Relaxed structures from a DFT study of CH3 adsorbed on Si-terminated tetragonal MoSi2(112) precovered with 4.0 N(CH3)2 per nm²

They can include metastable forms and reference structures, such as a clean host or a free molecule. Learned potentials proposed many of the starting structures, and made any amorphous part.

A slab (C11H33Mo24N5Si60), relaxed in rev-vdW-DF2 with the first 48 atoms held:
133
Lattice="12.8556 0 0 -3.222 9.6417 0 0 0 25" pbc="T T F"
Si 3.178 3.18 6
Si 9.606 3.18 6
Si -0.039 6.394 6
Si 6.389 6.394 6
Si 3.172 9.608 6
Si 9.6 9.608 6
Si 5.609 2.397 6.673
Si 12.036 2.397 6.673
Si 2.392 5.611 6.673
Si 8.82 5.611 6.673
Si -0.825 8.825 6.673
Si 5.603 8.825 6.673
Mo 1.581 1.583 7.321
Mo 8.009 1.583 7.321
Mo 4.793 4.797 7.321
Mo 11.22 4.797 7.321
Mo 1.576 8.011 7.321
Mo 8.004 8.011 7.321
Si 3.982 0.769 7.968
Si 10.41 0.769 7.968
Si 0.765 3.983 7.968
Si 7.193 3.983 7.968
Si 3.977 7.197 7.968
Si 10.404 7.197 7.968
Si 3.196 3.199 8.641
Si 9.624 3.199 8.641
Si -0.02 6.413 8.641
Si 6.407 6.413 8.641
Si 3.191 9.627 8.641
Si 9.619 9.627 8.641
Mo 5.597 2.385 9.289
Mo 12.024 2.385 9.289
Mo 2.38 5.599 9.289
Mo 8.808 5.599 9.289
Mo -0.836 8.813 9.289
Mo 5.591 8.813 9.289
Si 1.57 1.571 9.937
Si 7.997 1.571 9.937
Si 4.781 4.785 9.937
Si 11.209 4.785 9.937
Si 1.564 7.999 9.937
Si 7.992 7.999 9.937
Si 4 0.787 10.609
Si 10.428 0.787 10.609
Si 0.784 4.001 10.609
Si 7.212 4.001 10.609
Si 3.995 7.215 10.609
Si 10.423 7.215 10.609
Mo 3.2 3.195 11.248
Mo 9.623 3.202 11.248
Mo 6.402 6.412 11.233
Mo -0.021 6.416 11.254
Mo 3.195 9.625 11.256
Mo 9.623 9.629 11.262
Si 5.627 2.39 11.87
Si 12.038 2.412 11.869
Si 2.393 5.619 11.865
Si 8.834 5.615 11.866
Si -0.826 8.833 11.88
Si 5.609 8.835 11.869
Si 4.784 4.785 12.721
Si 1.578 8.009 12.748
Si 1.589 1.577 12.764
Si 8 1.571 12.781
Si 11.207 4.782 12.789
Si 7.983 8.01 12.772
Mo 4.021 0.793 13.138
Mo 10.438 0.8 13.126
Mo 0.807 4.017 13.131
Mo 7.223 4.028 13.129
Mo 4.002 7.211 13.129
Mo 10.414 7.217 13.14
Si 3.187 3.152 13.824
Si 9.574 3.154 13.839
Si -0.045 6.371 13.824
Si 6.343 6.376 13.793
Si 3.173 9.566 13.857
Si 9.609 9.592 13.85
Si -0.706 2.427 14.47
Si 5.64 2.528 14.468
Si 2.534 5.572 14.492
Si 8.767 5.758 14.498
Si -0.666 8.755 14.503
Si 5.741 8.784 14.471
N 5.737 2.33 16.209
N -0.84 2.584 16.215
H 7.837 2.58 16.22
H -0.559 4.677 16.163
N 2.562 5.493 16.234
N 8.588 5.923 16.223
H 1.414 0.938 16.345
N -0.716 8.77 16.26
H 1.688 3.579 16.417
H 6.821 4.779 16.396
H 10.259 7.187 16.361
H 3.406 7.404 16.406
C 6.016 8.634 16.353
H 3.73 1.766 16.451
H 0.485 7.053 16.501
H 7.073 8.348 16.478
H 11.514 0.575 16.573
H 10.688 4.155 16.742
H 7.259 0.992 16.807
C 7.045 2.079 16.796
C -1.083 3.914 16.756
H 5.392 7.86 16.812
H 4.904 0.5 16.894
C 4.707 1.594 16.915
H 5.856 9.587 16.871
C 1.754 0.122 17.001
C 11.361 1.568 17.014
C 2.213 4.328 17.027
C 7.53 5.336 17.024
C 3.243 6.505 17.017
C 9.498 6.731 17.009
H 10.267 1.75 17.085
C -0.035 7.811 17.105
H 4.222 6.138 17.387
H 3.121 3.865 17.459
H 8.951 7.539 17.536
H -2.364 9.32 17.479
H 6.975 6.125 17.567
H 0.721 8.311 17.743
H 2.367 0.566 17.808
H 7.079 2.44 17.84
H -0.731 3.974 17.802
H 7.947 4.645 17.782
H 10.004 6.124 17.786
H -0.742 7.29 17.782
H 1.553 4.614 17.867
H 2.639 6.787 17.9
H 11.769 1.563 18.042
H 4.662 1.915 17.972

A slab (C11H33Mo24N5Si60), relaxed in rev-vdW-DF2 with the first 48 atoms held:
133
Lattice="12.8556 0 0 -3.222 9.6417 0 0 0 25" pbc="T T F"
Si 3.178 3.18 6
Si 9.606 3.18 6
Si -0.039 6.394 6
Si 6.389 6.394 6
Si 3.172 9.608 6
Si 9.6 9.608 6
Si 5.609 2.397 6.673
Si 12.036 2.397 6.673
Si 2.392 5.611 6.673
Si 8.82 5.611 6.673
Si -0.825 8.825 6.673
Si 5.603 8.825 6.673
Mo 1.581 1.583 7.321
Mo 8.009 1.583 7.321
Mo 4.793 4.797 7.321
Mo 11.22 4.797 7.321
Mo 1.576 8.011 7.321
Mo 8.004 8.011 7.321
Si 3.982 0.769 7.968
Si 10.41 0.769 7.968
Si 0.765 3.983 7.968
Si 7.193 3.983 7.968
Si 3.977 7.197 7.968
Si 10.404 7.197 7.968
Si 3.196 3.199 8.641
Si 9.624 3.199 8.641
Si -0.02 6.413 8.641
Si 6.407 6.413 8.641
Si 3.191 9.627 8.641
Si 9.619 9.627 8.641
Mo 5.597 2.385 9.289
Mo 12.024 2.385 9.289
Mo 2.38 5.599 9.289
Mo 8.808 5.599 9.289
Mo -0.836 8.813 9.289
Mo 5.591 8.813 9.289
Si 1.57 1.571 9.937
Si 7.997 1.571 9.937
Si 4.781 4.785 9.937
Si 11.209 4.785 9.937
Si 1.564 7.999 9.937
Si 7.992 7.999 9.937
Si 4 0.787 10.609
Si 10.428 0.787 10.609
Si 0.784 4.001 10.609
Si 7.212 4.001 10.609
Si 3.995 7.215 10.609
Si 10.423 7.215 10.609
Mo -0.02 6.41 11.237
Mo 6.407 6.413 11.249
Mo 3.2 3.202 11.257
Mo 9.628 3.199 11.256
Mo 3.191 9.629 11.255
Mo 9.62 9.624 11.252
Si 5.611 2.408 11.869
Si 12.037 2.4 11.872
Si 2.404 5.619 11.874
Si 8.815 5.628 11.877
Si -0.818 8.833 11.864
Si 5.614 8.831 11.868
Si 11.231 4.785 12.726
Si 1.584 1.574 12.75
Si 8.006 1.58 12.762
Si 4.788 4.791 12.769
Si 1.573 7.993 12.76
Si 7.996 7.987 12.784
Mo 4.001 0.786 13.134
Mo 10.434 0.788 13.137
Mo 0.796 4.008 13.115
Mo 7.224 4.009 13.126
Mo -2.401 7.228 13.134
Mo 4.009 7.235 13.139
Si 9.636 3.133 13.84
Si 3.176 3.159 13.849
Si -0.029 6.335 13.806
Si 6.379 6.34 13.85
Si 3.159 9.586 13.836
Si 9.608 9.56 13.828
Si -0.551 2.268 14.486
Si 5.768 2.336 14.471
Si 9.08 5.507 14.464
Si 2.452 5.628 14.482
Si -0.643 8.759 14.486
Si 5.7 8.852 14.488
N -0.522 2.338 16.236
N 5.762 2.473 16.221
H -1.355 4.28 16.249
H 4.799 4.34 16.218
N 8.933 5.568 16.21
H 8.895 7.678 16.218
N -0.53 8.634 16.219
N 5.643 8.878 16.23
H 3.939 0.678 16.34
H 4.128 7.445 16.329
H 10.332 0.735 16.386
C 2.223 5.665 16.382
H -1.683 6.878 16.397
H 0.382 0.456 16.538
H 7.059 0.857 16.537
H 8.742 3.487 16.502
H 1.761 6.63 16.649
H 1.556 4.851 16.695
C 8.513 6.827 16.803
H 7.407 6.902 16.825
C -0.969 3.522 16.947
C 4.931 3.464 16.872
H 3.173 5.578 16.927
C 9.735 0.075 17.033
C 8.454 4.435 16.98
C -1.114 7.579 17.024
C 4.803 7.987 17.003
C 0.3 9.537 16.99
C 0.117 1.365 17.098
C 6.474 1.587 17.115
H 3.922 3.072 17.127
H 7.352 4.449 17.072
H 1.051 1.773 17.536
H -0.148 3.98 17.533
H 1.138 8.989 17.465
H -0.327 7.01 17.557
H 5.401 7.245 17.57
H 7.202 9.107 17.649
H 9.146 0.706 17.727
H 11.078 3.265 17.658
H 4.191 8.547 17.735
H 2.942 0.379 17.801
H 5.791 1.033 17.787
H 7.176 2.153 17.759
H 5.402 3.81 17.81
H 8.885 6.912 17.841
H -1.794 7.998 17.79
H 12.309 1.081 17.938
H 8.887 4.458 17.998

A slab (C11H33Mo24N5Si60), relaxed in rev-vdW-DF2 with the first 48 atoms held:
133
Lattice="12.8556 0 0 -3.222 9.6417 0 0 0 25" pbc="T T F"
Si 3.178 3.18 6
Si 9.606 3.18 6
Si -0.039 6.394 6
Si 6.389 6.394 6
Si 3.172 9.608 6
Si 9.6 9.608 6
Si 5.609 2.397 6.673
Si 12.036 2.397 6.673
Si 2.392 5.611 6.673
Si 8.82 5.611 6.673
Si -0.825 8.825 6.673
Si 5.603 8.825 6.673
Mo 1.581 1.583 7.321
Mo 8.009 1.583 7.321
Mo 4.793 4.797 7.321
Mo 11.22 4.797 7.321
Mo 1.576 8.011 7.321
Mo 8.004 8.011 7.321
Si 3.982 0.769 7.968
Si 10.41 0.769 7.968
Si 0.765 3.983 7.968
Si 7.193 3.983 7.968
Si 3.977 7.197 7.968
Si 10.404 7.197 7.968
Si 3.196 3.199 8.641
Si 9.624 3.199 8.641
Si -0.02 6.413 8.641
Si 6.407 6.413 8.641
Si 3.191 9.627 8.641
Si 9.619 9.627 8.641
Mo 5.597 2.385 9.289
Mo 12.024 2.385 9.289
Mo 2.38 5.599 9.289
Mo 8.808 5.599 9.289
Mo -0.836 8.813 9.289
Mo 5.591 8.813 9.289
Si 1.57 1.571 9.937
Si 7.997 1.571 9.937
Si 4.781 4.785 9.937
Si 11.209 4.785 9.937
Si 1.564 7.999 9.937
Si 7.992 7.999 9.937
Si 4 0.787 10.609
Si 10.428 0.787 10.609
Si 0.784 4.001 10.609
Si 7.212 4.001 10.609
Si 3.995 7.215 10.609
Si 10.423 7.215 10.609
Mo 3.194 3.195 11.242
Mo 3.19 9.629 11.249
Mo 9.62 9.626 11.249
Mo 9.623 3.197 11.252
Mo -0.014 6.414 11.256
Mo 6.414 6.417 11.255
Si 5.615 2.403 11.865
Si 12.043 2.403 11.87
Si 2.4 5.617 11.87
Si 8.826 5.618 11.862
Si -0.821 8.837 11.879
Si 5.603 8.841 11.876
Si 1.585 8.006 12.746
Si 8.014 8.006 12.743
Si 1.576 1.563 12.761
Si 8.002 1.563 12.782
Si 4.779 4.784 12.768
Si 11.217 4.786 12.766
Mo 4.019 0.806 13.141
Mo 10.448 0.803 13.139
Mo 0.796 4.003 13.133
Mo 7.216 4.01 13.131
Mo 4.007 7.219 13.12
Mo 10.435 7.216 13.12
Si 3.163 3.131 13.82
Si 9.604 3.148 13.831
Si -0.009 6.349 13.832
Si 6.405 6.362 13.833
Si 3.169 9.553 13.847
Si 9.617 9.555 13.837
Si -0.686 2.377 14.491
Si 5.719 2.428 14.477
Si 2.618 5.494 14.469
Si 8.974 5.548 14.457
Si -0.602 8.699 14.498
Si 5.818 8.74 14.484
H 8.416 7.721 16.147
H 8.53 1.261 16.175
N -0.689 2.365 16.234
N 5.63 2.506 16.208
N 8.96 5.679 16.205
N 5.699 8.828 16.235
H 1.685 0.942 16.342
H 0.43 4.126 16.333
N -0.675 8.662 16.254
H 10.958 0.651 16.44
H 4.307 0.887 16.365
H 6.94 4.148 16.351
C 2.843 5.482 16.364
H 3.923 5.37 16.542
H 0.098 6.717 16.49
H 9.515 3.688 16.613
H 5.89 6.762 16.614
C 8.321 0.382 16.805
H 2.524 6.439 16.801
C 8.927 7.005 16.807
H 7.218 0.277 16.883
H 2.322 4.657 16.865
C 1.912 0.089 17
C 4.75 1.671 16.994
C 0.067 3.333 17
C 6.338 3.493 16.997
H 9.943 7.391 17.006
C 11.445 1.418 17.058
C 9.513 4.677 17.095
C -0.169 7.597 17.094
C 5.519 7.677 17.099
H 3.932 2.27 17.443
H 10.556 4.918 17.379
H 4.455 7.528 17.364
H 0.937 2.867 17.508
H -2.261 9.385 17.451
H 5.629 4.125 17.57
H 10.67 1.931 17.661
H 7.007 3.003 17.733
H 0.737 7.914 17.652
H 2.555 0.444 17.825
H 8.718 0.571 17.819
H 12.126 0.913 17.769
H 5.301 1.185 17.825
H -0.561 3.795 17.785
H 8.376 6.967 17.765
H -0.923 7.281 17.841
H 8.919 4.612 18.026
H 6.082 7.816 18.041

A slab (C11H33Mo24N5Si60), relaxed in rev-vdW-DF2 with the first 48 atoms held:
133
Lattice="12.8556 0 0 -3.222 9.6417 0 0 0 25" pbc="T T F"
Si 3.178 3.18 6
Si 9.606 3.18 6
Si -0.039 6.394 6
Si 6.389 6.394 6
Si 3.172 9.608 6
Si 9.6 9.608 6
Si 5.609 2.397 6.673
Si 12.036 2.397 6.673
Si 2.392 5.611 6.673
Si 8.82 5.611 6.673
Si -0.825 8.825 6.673
Si 5.603 8.825 6.673
Mo 1.581 1.583 7.321
Mo 8.009 1.583 7.321
Mo 4.793 4.797 7.321
Mo 11.22 4.797 7.321
Mo 1.576 8.011 7.321
Mo 8.004 8.011 7.321
Si 3.982 0.769 7.968
Si 10.41 0.769 7.968
Si 0.765 3.983 7.968
Si 7.193 3.983 7.968
Si 3.977 7.197 7.968
Si 10.404 7.197 7.968
Si 3.196 3.199 8.641
Si 9.624 3.199 8.641
Si -0.02 6.413 8.641
Si 6.407 6.413 8.641
Si 3.191 9.627 8.641
Si 9.619 9.627 8.641
Mo 5.597 2.385 9.289
Mo 12.024 2.385 9.289
Mo 2.38 5.599 9.289
Mo 8.808 5.599 9.289
Mo -0.836 8.813 9.289
Mo 5.591 8.813 9.289
Si 1.57 1.571 9.937
Si 7.997 1.571 9.937
Si 4.781 4.785 9.937
Si 11.209 4.785 9.937
Si 1.564 7.999 9.937
Si 7.992 7.999 9.937
Si 4 0.787 10.609
Si 10.428 0.787 10.609
Si 0.784 4.001 10.609
Si 7.212 4.001 10.609
Si 3.995 7.215 10.609
Si 10.423 7.215 10.609
Mo 3.2 3.195 11.248
Mo 9.623 3.201 11.248
Mo 6.402 6.412 11.233
Mo -0.021 6.416 11.254
Mo 3.195 9.625 11.256
Mo 9.623 9.629 11.262
Si 5.627 2.391 11.87
Si 12.037 2.413 11.869
Si 2.393 5.619 11.865
Si 8.834 5.615 11.866
Si -0.826 8.833 11.881
Si 5.609 8.835 11.869
Si 4.784 4.785 12.722
Si 1.578 8.009 12.747
Si 1.589 1.577 12.763
Si 8 1.571 12.78
Si 11.207 4.782 12.79
Si 7.983 8.01 12.773
Mo 4.021 0.793 13.138
Mo 10.438 0.801 13.126
Mo 0.808 4.017 13.13
Mo 7.223 4.027 13.13
Mo 4.002 7.211 13.129
Mo 10.414 7.217 13.14
Si 3.188 3.151 13.822
Si 9.574 3.154 13.84
Si -0.043 6.369 13.824
Si 6.343 6.377 13.793
Si 3.173 9.566 13.856
Si 9.61 9.591 13.85
Si -0.7 2.423 14.469
Si 5.647 2.522 14.468
Si 2.54 5.565 14.492
Si 8.766 5.76 14.498
Si -0.661 8.749 14.504
Si 5.736 8.788 14.471
N 5.742 2.321 16.209
N -0.831 2.58 16.214
H 7.837 2.61 16.227
H -0.523 4.669 16.167
N 2.57 5.481 16.235
N 8.584 5.928 16.223
H 1.422 0.934 16.345
N -0.714 8.762 16.261
H 3.746 1.716 16.44
H 1.723 3.554 16.413
H 6.811 4.794 16.396
H 10.261 7.184 16.361
H 3.387 7.403 16.413
C 6.009 8.641 16.353
H 0.477 7.038 16.503
H 7.061 8.335 16.479
H 11.502 0.575 16.568
H 7.287 1.012 16.815
C 7.052 2.096 16.801
C -1.055 3.911 16.76
H 10.719 4.167 16.75
H 5.37 7.884 16.817
H 4.944 0.472 16.883
C 4.725 1.561 16.908
H 5.869 9.601 16.865
C 1.758 0.116 17.002
C 11.362 1.568 17.013
C 2.248 4.304 17.022
C 7.522 5.349 17.024
C 3.24 6.498 17.02
C 9.497 6.732 17.009
H 10.272 1.763 17.091
C -0.037 7.801 17.106
H 3.169 3.848 17.434
H 4.227 6.143 17.381
H 8.953 7.544 17.534
H -2.362 9.316 17.477
H 6.969 6.144 17.561
H 0.725 8.297 17.741
H 2.371 0.557 17.81
H 7.076 2.459 17.844
H -0.699 3.964 17.805
H 7.933 4.66 17.786
H 10 6.124 17.788
H -0.744 7.286 17.786
H 1.597 4.573 17.875
H 2.638 6.766 17.908
H 11.776 1.556 18.039
H 4.67 1.877 17.966

A slab (C10H30Mo24N5Si60), relaxed in rev-vdW-DF2 with the first 48 atoms held:
129
Lattice="12.8556 0 0 -3.222 9.6417 0 0 0 25" pbc="T T F"
Si 3.178 3.18 6
Si 9.606 3.18 6
Si -0.039 6.394 6
Si 6.389 6.394 6
Si 3.172 9.608 6
Si 9.6 9.608 6
Si 5.609 2.397 6.673
Si 12.036 2.397 6.673
Si 2.392 5.611 6.673
Si 8.82 5.611 6.673
Si -0.825 8.825 6.673
Si 5.603 8.825 6.673
Mo 1.581 1.583 7.321
Mo 8.009 1.583 7.321
Mo 4.793 4.797 7.321
Mo 11.22 4.797 7.321
Mo 1.576 8.011 7.321
Mo 8.004 8.011 7.321
Si 3.982 0.769 7.968
Si 10.41 0.769 7.968
Si 0.765 3.983 7.968
Si 7.193 3.983 7.968
Si 3.977 7.197 7.968
Si 10.404 7.197 7.968
Si 3.196 3.199 8.641
Si 9.624 3.199 8.641
Si -0.02 6.413 8.641
Si 6.407 6.413 8.641
Si 3.191 9.627 8.641
Si 9.619 9.627 8.641
Mo 5.597 2.385 9.289
Mo 12.024 2.385 9.289
Mo 2.38 5.599 9.289
Mo 8.808 5.599 9.289
Mo -0.836 8.813 9.289
Mo 5.591 8.813 9.289
Si 1.57 1.571 9.937
Si 7.997 1.571 9.937
Si 4.781 4.785 9.937
Si 11.209 4.785 9.937
Si 1.564 7.999 9.937
Si 7.992 7.999 9.937
Si 4 0.787 10.609
Si 10.428 0.787 10.609
Si 0.784 4.001 10.609
Si 7.212 4.001 10.609
Si 3.995 7.215 10.609
Si 10.423 7.215 10.609
Mo -0.019 6.407 11.236
Mo 3.196 3.2 11.253
Mo 9.63 3.198 11.256
Mo 6.399 6.415 11.253
Mo 3.192 9.622 11.261
Mo 9.618 9.625 11.254
Si 2.402 5.62 11.847
Si 5.612 2.409 11.866
Si 12.038 2.399 11.864
Si 8.818 5.628 11.874
Si -0.82 8.832 11.86
Si 5.613 8.828 11.868
Si 4.805 4.787 12.748
Si 11.235 4.785 12.728
Si 1.565 8.005 12.745
Si 1.577 1.571 12.757
Si 8.007 1.579 12.764
Si 7.996 7.986 12.794
Mo 4 0.787 13.129
Mo 10.434 0.788 13.144
Mo 0.803 4.012 13.135
Mo 7.228 4.011 13.122
Mo -2.404 7.226 13.133
Mo 4.015 7.241 13.175
Si 3.207 3.129 13.843
Si 9.633 3.134 13.835
Si -0.038 6.369 13.812
Si 3.154 9.602 13.844
Si 9.611 9.559 13.835
Si 6.406 6.346 13.853
Si 2.458 5.604 14.297
Si -0.605 2.279 14.467
Si 5.785 2.348 14.471
Si 9.106 5.487 14.471
Si -0.676 8.787 14.479
Si 5.716 8.843 14.51
H 4.839 4.436 16.115
N -0.546 2.406 16.216
N 5.777 2.549 16.214
H -1.055 4.455 16.189
N 9.025 5.536 16.22
H 8.837 7.635 16.232
N -0.561 8.68 16.21
N 5.622 8.834 16.25
H 3.86 0.761 16.329
H 4.169 7.315 16.347
H 10.241 0.755 16.442
H -1.663 6.89 16.398
H 9.077 3.448 16.527
H 0.006 0.402 16.593
H 6.878 0.806 16.608
C 5.023 3.623 16.834
C -0.529 3.728 16.825
C 8.557 6.763 16.844
H 7.453 6.763 16.949
H 0.506 4.101 16.987
C 8.743 4.367 17.032
C -1.018 7.549 16.995
C 4.8 7.917 17.017
C 0.317 9.558 16.956
C 9.678 0.052 17.072
C 0.043 1.392 17.072
C 6.399 1.635 17.149
H 4.04 3.272 17.218
H 7.662 4.271 17.244
H 1.106 1.616 17.296
H 1.22 9.014 17.299
H -0.158 6.952 17.364
H 5.421 7.228 17.624
H 7.179 2.146 17.745
H 5.581 4.049 17.689
H 4.14 8.467 17.716
H 7.173 9.102 17.674
H 9.06 0.638 17.78
H -1.038 3.696 17.806
H 3.029 0.315 17.855
H 5.667 1.214 17.863
H 8.998 6.881 17.851
H -1.588 7.892 17.879
H 12.356 1.335 18.035
H 9.277 4.439 17.999
